Calculated properties

According to PET-MAD-S 1.6 (machine-learned potential), W2CuPt (P4/mmm) (remark: without LO-TO splitting) has a highest Γ-point phonon frequency of 192 cm⁻¹.

According to r2SCAN, YInS2 (R3m, No. 160) has a ΔE_f of -1.62 eV per atom.

At the r2SCAN level, BaZnO2 (Cmcm, No. 63) (at 10 GPa) shows a volume change of -7.941 %.

According to HSE06, Mg4ZnO5 (R3m, No. 160) has a mass per unit volume of 3.390 g/cc, a nearest-neighbor distance averaged over all atoms of 1.973 Å, a length of lattice vector a of 3.229 Å, a c lattice constant of 39.47 Å and an avg. NN distance at the O site (4 neighbors) of 1.976 Å.

According to PET-OMat-S (machine-learned potential), In2GaPSb2 (P3m1, No. 156) has a bulk elastic modulus of 44 GPa.

According to HSEsol+SOC, YPb2 (Cmcm, No. 63) (+1.5% biaxial strain in the (100) plane) has a strain energy E_s of 2.995 meV atom⁻¹ and a mean in-plane stress (negative in compression) of 1.153 GPa.

At the PBEsol level, TaIr3Al2 (P4/mmm, No. 123) shows an elastic stiffness c33 of 414.7 GPa, an elastic stiffness c44 of 161.7 GPa, a Drude plasma energy ħω_p averaged over directions of 6.075 eV, an in-plane Drude plasma frequency of 6.063 eV, a bare c-axis plasma frequency ω_p,c of 6.099 eV and an orientationally averaged ρλ figure of merit of 11.83 10⁻¹⁶ Ω m².

According to MVS, MgCu2GeSe4 (I-42m, No. 121) has a hole effective mass m_h* harmonically averaged over directions of 0.443 m_e.

According to LDA, YScSb2 (R-3m, No. 166) has an electronic density of states near the Fermi level (within about 0.2 eV) of 0.173 states/eV per atom and an average v_F of 7.268 10⁵ m/s.

According to r2SCAN, TiRu2CN2 (P-3m1) has a mass per unit volume of 8.103 g/cc, a nearest-neighbor distance averaged over all atoms of 2.090 Å, a length of lattice vector a of 3.158 Å, a c lattice constant of 6.880 Å and an avg. NN distance at the Ru site (6 neighbors) of 2.185 Å.

At the r2SCAN level, In4Al2PSb5 (P3m1, No. 156) (-3% biaxial strain in the (0001) plane) (remark: without LO-TO splitting) shows a highest Γ-point phonon frequency of 343 cm⁻¹.

At the PBEsol level, Ba3Fe2PbS9 (P-3m1, No. 164) shows an atomic volume of 23.0 Å³ per atom.